amorphous phase of InGaZnO4, reaction Ga-O + CH3OH → Ga-OCH3 + H-O of one molecule with one Ga-O bond, at one 1.84 Å bond picked for a low product, with the attacked Ga bonded to 4 O, and the leaving O to 2 Ga and 1 Zn at angles of 111° and 123° to the bond, in the product
functional: r2SCAN+rVV10
remark: a learned potential made the glass; other bonds change too
distance of the departing oxygen atom from the attacked gallium atom: 3.07 Å
distance between the attacked Ga and the O of the molecule: 1.88 Å
interatomic distance between the reacting molecule's O and the migrating H: 1.61 Å
distance between the leaving O and the transferred H: 1.00 Å